First-principles data

Cd8STe7 in Pmmm, orthorhombic was studied in GGA-PBEsol, where its volume equals 26.2 Å³/atom.